1. perovskite potassium nickel trifluoride: r2SCAN coupling between nearest neighbours by the try's own method (positive if antiferromagnetic) 18.9 meV